Ba2ZrTiO6 (space group P4/mmm), (100)-plane biaxial strain: -0.5% | rigid-ion Morse (force field) (remark: without LO-TO splitting) | ω_max(Γ) 906 cm-1
inverse Heusler Ti2CoSi | LDA | maximum local spin moment 1.228 Bohr magnetons
Be3ZnO3Se (space group Pm) | AM05 | heat of formation -1.74 eV per atom
ordered InTe0.5Se0.5 (space group R3m) | PET-OMat-S+D3(BJ) (machine-learned potential) | frequency of the lowest Γ-point optical mode (negative values denote imaginary frequencies) 35.21 cm-1
MgO (space group Fm-3m) | rigid-ion Morse (force field) | compression modulus 169 GPa; vs expt.: bulk modulus 167 GPa (rock-salt, extrapolated to the athermal limit)
Au3Zn (space group Pm-3m) | PBE (remark: without LO-TO splitting) | ω_max(Γ) 147 cm-1
TlGaSeTe (space group Ima2) | MACE-MPA-0 (machine-learned potential) | volume 30.5 Å³ per atom
ordered W0.25Mo0.75Te2 (space group Imm2), (010)-plane biaxial strain: -1% | r²SCAN+rVV10 (remark: doubtful) | CBM effective mass 0.45 mₑ
CaPbHf2O6 (space group Amm2) | PBEsol | heat of formation -3.05 eV per atom
V2CSi (space group R-3m), (0001)-plane biaxial strain: +0.75% | PBEsol | average electron speed at the Fermi level 2.896 10⁵ m/s | strain energy 1.170 meV/atom | avg. in-plane stress (+ = tension) 2.239 GPa
In3GaSbAs3 (space group Pmm2), +2% biaxial strain in (001), no Poisson relaxation | LDA | strain energy 8.604 meV/atom | avg. in-plane stress (+ = tension) 2.341 GPa
Ca2HfMnBi4 (space group P-4m2) | PBEsol | electronic density of states near the Fermi level (within about 0.2 eV) 0.512 states/eV per atom | spin polarisation in the vicinity of the Fermi level -57.34 % | maximum local spin moment 3.385 Bohr magnetons
ordered MoS1.5Se0.5, sheet | LDA (remark: doubtful) | EA 4.27 eV
WMo2ReS8 (space group P-6m2) | GFN1-xTB (tight binding) (remark: doubtful: it relaxed to a cell whose proportions differ from the given one's by over 8%; without LO-TO splitting) | ω_max(Γ) 438 cm-1
PdNiSi2 (space group Pmn2_1) | PBE (remark: doubtful) | electronic density of states near the Fermi level (within about 0.2 eV) 0.241 states/eV per atom
CsCl-type CsBr (space group Pm-3m), at 6 GPa | PET-MAD-S 1.6 (machine-learned potential) | volume 32.1 Å³ per atom
AuAg2Sb2 (space group Aea2) | PBEsol | electronic density of states near the Fermi level (within about 0.2 eV) 0.308 states/eV per atom
LiTaO3 (space group P4/mbm) | BLYP | CBM effective mass 0.45 mₑ
MnGaS2I (space group P2/m) | r²SCAN | net magnetization 0.00 μB per atom
BaCaTi2O6 (space group P4/mmm), under uniaxial strain of -0.5% in the [110] direction | B3LYP | calculated Eg 3.57 eV
BaSrHf2O6 (space group P4/mmm), +2% uniaxial strain along [010] | PBE+D3(BJ)-ATM | strain energy 4.157 meV/atom | uniaxial stress σ (positive in tension) 4.628 GPa
Cd7S2Se5 (space group R-3m) | PBE (remark: doubtful) | electronic density of states near the Fermi level (within about 0.4 eV) 0.149 states/eV per atom
ordered Mg0.5Zn0.5O (space group P3m1), (11-20)-plane biaxial strain: +1.5% | PET-MAD-S 1.6 (machine-learned potential) | strain energy 3.029 meV/atom | avg. in-plane stress (+ = tension) 2.797 GPa
SnTiS2Se2 (space group P3m1) | PBE+D3(BJ) | volumetric mass density 5.054 g/cc | average nearest-neighbour interatomic distance 2.575 Å | lattice constant a 3.550 Å | c 11.70 Å | average of the 6 shortest interatomic distances from the Ti site 2.537 Å
Ir2PdNiSi4 (space group Pm), shear strain of +3% between the [100] and [010] directions | CHGNet 0.3.0 (machine-learned potential) | strain energy -0.035 meV/atom | shear stress component 0.216 GPa
ordered Ge0.2Si0.8 (space group R-3m), under uniaxial strain of -1.5% in the [1-100] direction | optB88-vdW | volume 20.8 Å³ per atom
NaHP2O6 (space group R32) | PBEsol | CBM effective mass 0.30 mₑ
Cs2AgTaS4 (space group Fddd), under uniaxial strain of +3% in the [100] direction | PBEsol | reciprocal of the direction-averaged inverse hole effective mass 1.592 mₑ | strain energy 4.818 meV/atom | uniaxial stress σ (positive in tension) 1.631 GPa
Cs2TeSe2 (space group Cmc2_1), under uniaxial strain of -0.8% in the [010] direction | LDA | CBM effective mass 0.53 mₑ
Hg-1223 (HgBa2Ca2Cu3O8), under uniaxial strain of +1.6% in the [100] direction | PBEsol | strain energy 1.600 meV/atom | uniaxial stress σ (positive in tension) 2.370 GPa
MoNbCN (space group R3m), under an applied pressure of 6 GPa | PBE | volume 10.7 Å³ per atom
Fe5Rh4Cu (space group P4/m) | AM05 | electronic density of states near the Fermi level (within about 0.2 eV) 0.989 states/eV per atom | spin polarisation in the vicinity of the Fermi level -76.51 % | maximum local spin moment 3.152 Bohr magnetons